At the r2SCAN with half a core hole level, an O atom (neighbours In at 2.10 Å (which has 5 O), In at 2.20 Å (6 O), In at 2.24 Å (6 O), In at 2.27 Å (5 O)) in amorphous In2O3 (defect-free, quenched sample 2, 1 eV broadening, energy scale calibrated to ZnO's measured peak) (remark: not checked against measurements; a learned potential made the glass) shows a peak cross-section of the O K-edge absorption (1st of 2 peaks) of 1.44 Mb and a peak cross-section of the O K-edge absorption (2nd of 2 peaks) of 0.95 Mb.
According to r2SCAN with half a core hole, an O atom (neighbours Zn at 1.91 Å (which has 4 O), Zn at 1.96 Å (4 O), In at 2.21 Å (6 O), In at 2.37 Å (6 O)) in a-InGaZnO (In:Ga:Zn = 3:1:2) (melt-quench model no. 2, without defects, 1 eV smearing, energy calibration from the experimental ZnO peak position) (remark: not checked against measurements; a learned potential made the glass) has a peak cross-section of the O K-edge absorption (1st of 3 peaks) of 1.12 Mb, a peak cross-section of the O K-edge absorption (2nd of 3 peaks) of 1.30 Mb and a peak cross-section of the O K-edge absorption (3rd of 3 peaks) of 0.53 Mb.
At the r2SCAN with half a core hole level, an O atom (neighbours Ga at 1.85 Å (which has 4 O), In at 2.12 Å (4 O), In at 2.17 Å (6 O)) in amorphous indium-gallium oxide (3:1 In:Ga) (melt-quench model no. 2, without defects, 1 eV smearing, energy calibration from the experimental ZnO peak position) (remark: not checked against measurements; a learned potential made the glass) shows a peak cross-section of the O K-edge absorption (1st of 4 peaks) of 0.92 Mb, a peak cross-section of the O K-edge absorption (2nd of 4 peaks) of 1.01 Mb, a peak cross-section of the O K-edge absorption (3rd of 4 peaks) of 1.01 Mb and a peak cross-section of the O K-edge absorption (4th of 4 peaks) of 0.80 Mb.
According to r2SCAN with half a core hole, an O atom (neighbours Ga at 1.88 Å (which has 4 O), Zn at 2.00 Å (4 O), Zn at 2.01 Å (4 O), Zn at 2.18 Å (4 O)) in a-InGaZnO (In:Ga:Zn = 5:1:6) (melt-quench model no. 1, without defects, 1 eV smearing, energy calibration from the experimental ZnO peak position) (remark: not checked against measurements; a learned potential made the glass) has a peak cross-section of the O K-edge absorption (1st of 3 peaks) of 1.20 Mb, a peak cross-section of the O K-edge absorption (2nd of 3 peaks) of 1.38 Mb and a peak cross-section of the O K-edge absorption (3rd of 3 peaks) of 0.55 Mb.
At the r2SCAN with a full core hole level, an O atom (neighbours Ga at 1.84 Å (which has 4 O), Ga at 1.96 Å (5 O), Ga at 2.04 Å (4 O); 2.48 Å from the defect) at an O vacancy (charge 0; the missing O was bonded to 3 Ga; nearest metals Ga at 1.4 Å, Ga at 1.6 Å, Ga at 2.1 Å, Ga at 3.0 Å and Ga at 3.4 Å) in Ga₂O₃ (amorphous) (1 eV broadening, energies calibrated against the measured ZnO peak) (remark: not checked against measurements; a learned potential made the glass) shows a peak cross-section of the O K-edge absorption (1st of 3 peaks) of 1.19 Mb, a peak cross-section of the O K-edge absorption (2nd of 3 peaks) of 0.90 Mb and a peak cross-section of the O K-edge absorption (3rd of 3 peaks) of 0.47 Mb.
At the LAK with a full core hole on r2SCAN geometries level, an O atom (neighbours Ga at 1.80 Å (which has 4 O), Ga at 1.96 Å (5 O), In at 2.05 Å (7 O)) in amorphous In-Ga oxide (In:Ga = 1:1) (defect-free, quenched sample 1, 1 eV broadening, energy scale calibrated to ZnO's measured peak) (remark: not checked against measurements; a learned potential made the glass) shows a peak cross-section of the O K-edge absorption (1st of 3 peaks) of 1.10 Mb, a peak cross-section of the O K-edge absorption (2nd of 3 peaks) of 0.64 Mb and a peak cross-section of the O K-edge absorption (3rd of 3 peaks) of 0.76 Mb.
According to r2SCAN with half a core hole, an O atom (neighbours Ga at 1.85 Å (which has 4 O), Zn at 1.97 Å (4 O), In at 2.11 Å (5 O), Zn at 2.46 Å (3 O); 3.19 Å from the defect) at an O vacancy (charge 0; the missing O was bonded to 2 In and 2 Zn; nearest metals Zn at 1.7 Å, Zn at 1.8 Å, In at 2.4 Å, In at 2.7 Å and Zn at 2.7 Å) in a-InGaZnO (In:Ga:Zn = 5:1:3) (1 eV broadening, energies calibrated against the measured ZnO peak) (remark: not checked against measurements; a learned potential made the glass) has a peak cross-section of the O K-edge absorption (the only peak) of 1.19 Mb.
According to r2SCAN with half a core hole, an O atom (of a hydroxyl; neighbours In at 2.24 Å (which has 5 O), In at 2.29 Å (6 O), In at 2.34 Å (6 O); H at 0.974 Å; 0.97 Å from the defect) at interstitial H (charge +1; as a hydroxyl; nearest metals In at 2.6 Å, In at 2.7 Å, In at 2.8 Å, Ga at 3.0 Å and In at 3.2 Å) in amorphous In-Ga-Zn oxide (In:Ga:Zn = 10:1:1) (1 eV broadening, energy scale calibrated to ZnO's measured peak) (remark: not checked against measurements; a learned potential made the glass) has a peak cross-section of the O K-edge absorption (1st of 2 peaks) of 1.32 Mb and a peak cross-section of the O K-edge absorption (2nd of 2 peaks) of 0.91 Mb.
According to r2SCAN with half a core hole, an O atom (neighbours Ga at 1.86 Å (which has 4 O), Zn at 2.02 Å (4 O), Zn at 2.08 Å (4 O), Zn at 2.17 Å (4 O); 2.56 Å from the defect) at an O vacancy (charge +2; the missing O was bonded to 1 In and 2 Ga; nearest metals Ga at 2.4 Å, Zn at 2.7 Å, Ga at 2.7 Å, In at 2.8 Å and Zn at 2.8 Å) in amorphous InGaZnO₄ generated with a cooling rate of 3 K/ps (1 eV broadening, energies calibrated against the measured ZnO peak) (remark: not checked against measurements; a learned potential made the glass) has a peak cross-section of the O K-edge absorption (1st of 5 peaks) of 1.17 Mb, a peak cross-section of the O K-edge absorption (2nd of 5 peaks) of 1.21 Mb, a peak cross-section of the O K-edge absorption (3rd of 5 peaks) of 0.75 Mb, a peak cross-section of the O K-edge absorption (4th of 5 peaks) of 0.50 Mb and a peak cross-section of the O K-edge absorption (5th of 5 peaks) of 0.48 Mb.
According to LAK with a full core hole on r2SCAN geometries, an O atom (neighbours Zn at 1.89 Å (which has 4 O), Zn at 1.93 Å (4 O), Zn at 1.95 Å (4 O), Zn at 1.96 Å (4 O)) in amorphous indium-zinc oxide (1:3 In:Zn) (melt-quench model no. 4, without defects, 1 eV smearing, energy calibration from the experimental ZnO peak position) (remark: not checked against measurements; a learned potential made the glass) has a peak cross-section of the O K-edge absorption (1st of 3 peaks) of 0.98 Mb, a peak cross-section of the O K-edge absorption (2nd of 3 peaks) of 0.90 Mb and a peak cross-section of the O K-edge absorption (3rd of 3 peaks) of 0.45 Mb.
At the r2SCAN with half a core hole level, an O atom (neighbours Ga at 1.83 Å (which has 4 O), Ga at 1.84 Å (4 O), In at 2.21 Å (6 O)) in a-InGaZnO (In:Ga:Zn = 1:1:2) (melt-quench model no. 1, without defects, 1 eV smearing, energy calibration from the experimental ZnO peak position) (remark: not checked against measurements; a learned potential made the glass) shows a peak cross-section of the O K-edge absorption (1st of 2 peaks) of 1.19 Mb and a peak cross-section of the O K-edge absorption (2nd of 2 peaks) of 0.87 Mb.
According to r2SCAN with a full core hole, an O atom (neighbours Ga at 1.90 Å (which has 4 O), Zn at 1.99 Å (4 O), In at 2.13 Å (6 O), In at 2.20 Å (6 O)) in a-InGaZnO (In:Ga:Zn = 1:2:1) (melt-quench model no. 4, without defects, 1 eV smearing, energy calibration from the experimental ZnO peak position) (remark: not checked against measurements; a learned potential made the glass) has a peak cross-section of the O K-edge absorption (1st of 2 peaks) of 1.35 Mb and a peak cross-section of the O K-edge absorption (2nd of 2 peaks) of 0.84 Mb.
At the r2SCAN with a full core hole level, an O atom (neighbours Zn at 1.93 Å (which has 4 O), Zn at 1.94 Å (4 O), In at 2.08 Å (5 O), In at 2.37 Å (6 O)) in a-InGaZnO (In:Ga:Zn = 4:1:1) (melt-quench model no. 1, without defects, 1 eV smearing, energy calibration from the experimental ZnO peak position) (remark: not checked against measurements; a learned potential made the glass) shows a peak cross-section of the O K-edge absorption (1st of 2 peaks) of 1.02 Mb and a peak cross-section of the O K-edge absorption (2nd of 2 peaks) of 0.93 Mb.
At the r2SCAN with a full core hole level, an O atom (neighbours Zn at 1.96 Å (which has 4 O), In at 2.08 Å (5 O), In at 2.09 Å (6 O); 3.01 Å from the defect) at an O vacancy (charge 0; the missing O was bonded to 1 In and 2 Ga; nearest metals Ga at 1.6 Å, Ga at 1.6 Å, In at 2.7 Å, Ga at 3.2 Å and Zn at 3.3 Å) in a-InGaZnO (In:Ga:Zn = 2:1:2) (1 eV broadening, energies calibrated against the measured ZnO peak) (remark: not checked against measurements; a learned potential made the glass) shows a peak cross-section of the O K-edge absorption (1st of 2 peaks) of 0.78 Mb and a peak cross-section of the O K-edge absorption (2nd of 2 peaks) of 0.93 Mb.
At the r2SCAN with half a core hole level, an O atom (neighbours Zn at 2.00 Å (which has 4 O), In at 2.09 Å (5 O), In at 2.20 Å (5 O), In at 2.45 Å (6 O); 2.23 Å from the defect) at an O vacancy (charge +2; the missing O was bonded to 2 In, 1 Ga and 1 Zn; nearest metals Zn at 2.0 Å, In at 2.3 Å, In at 2.4 Å, Ga at 2.5 Å and Ga at 2.7 Å) in amorphous In-Ga-Zn oxide (In:Ga:Zn = 4:2:3) (1 eV broadening, energy scale calibrated to ZnO's measured peak) (remark: not checked against measurements; a learned potential made the glass) shows a peak cross-section of the O K-edge absorption (1st of 3 peaks) of 1.20 Mb, a peak cross-section of the O K-edge absorption (2nd of 3 peaks) of 0.88 Mb and a peak cross-section of the O K-edge absorption (3rd of 3 peaks) of 0.45 Mb.
At the LAK with a full core hole on r2SCAN geometries level, an O atom (neighbours Zn at 2.06 Å (which has 4 O), Zn at 2.07 Å (5 O), In at 2.07 Å (5 O), In at 2.19 Å (5 O); 2.52 Å from the defect) at an O vacancy (charge +2; the missing O was bonded to 3 In and 1 Zn; nearest metals Zn at 2.1 Å, In at 2.4 Å, In at 2.6 Å, In at 2.7 Å and Zn at 2.8 Å) in amorphous indium-zinc oxide (1:1 In:Zn) (1 eV broadening, energies calibrated against the measured ZnO peak) (remark: not checked against measurements; a learned potential made the glass) shows a peak cross-section of the O K-edge absorption (1st of 4 peaks) of 1.08 Mb, a peak cross-section of the O K-edge absorption (2nd of 4 peaks) of 0.69 Mb, a peak cross-section of the O K-edge absorption (3rd of 4 peaks) of 0.41 Mb and a peak cross-section of the O K-edge absorption (4th of 4 peaks) of 0.42 Mb.
According to r2SCAN with half a core hole, an O atom (neighbours In at 2.02 Å (which has 5 O), In at 2.14 Å (6 O), In at 2.14 Å (6 O)) in amorphous In-Ga-Zn oxide (In:Ga:Zn = 2:1:1) (defect-free, quenched sample 2, 1 eV broadening, energy scale calibrated to ZnO's measured peak) (remark: not checked against measurements; a learned potential made the glass) has a peak cross-section of the O K-edge absorption (1st of 5 peaks) of 0.87 Mb, a peak cross-section of the O K-edge absorption (2nd of 5 peaks) of 0.80 Mb, a peak cross-section of the O K-edge absorption (3rd of 5 peaks) of 0.92 Mb, a peak cross-section of the O K-edge absorption (4th of 5 peaks) of 0.47 Mb and a peak cross-section of the O K-edge absorption (5th of 5 peaks) of 0.42 Mb.
According to LAK with a full core hole on r2SCAN geometries, an O atom (neighbours Ga at 1.83 Å (which has 4 O), Zn at 2.05 Å (4 O), Zn at 2.20 Å (4 O), In at 2.24 Å (5 O); 3.28 Å from the defect) at an O vacancy (charge +2; the missing O was bonded to 1 Ga and 3 Zn; nearest metals Zn at 2.1 Å, Zn at 2.4 Å, Ga at 2.5 Å, Ga at 2.9 Å and Zn at 3.2 Å) in a-InGaZnO (In:Ga:Zn = 1:3:6) (1 eV broadening, energies calibrated against the measured ZnO peak) (remark: not checked against measurements; a learned potential made the glass; the structure isn't a minimum in HSE06; includes a lasting rearrangement of the glass) has a peak cross-section of the O K-edge absorption (1st of 2 peaks) of 0.92 Mb and a peak cross-section of the O K-edge absorption (2nd of 2 peaks) of 0.91 Mb.
At the r2SCAN with half a core hole level, an O atom (of a hydroxyl; neighbours Zn at 2.00 Å (which has 4 O), Zn at 2.03 Å (4 O), Zn at 2.08 Å (6 O); H at 1.002 Å; 1.0 Å from the defect) at interstitial H (charge +1; as a hydroxyl; nearest metals Zn at 2.4 Å, Zn at 2.4 Å, Zn at 2.5 Å, Zn at 2.7 Å and Zn at 2.8 Å) in a-InGaZnO (In:Ga:Zn = 1:1:4) (1 eV broadening, energies calibrated against the measured ZnO peak) (remark: not checked against measurements; a learned potential made the glass) shows a peak cross-section of the O K-edge absorption (1st of 2 peaks) of 1.41 Mb and a peak cross-section of the O K-edge absorption (2nd of 2 peaks) of 0.48 Mb.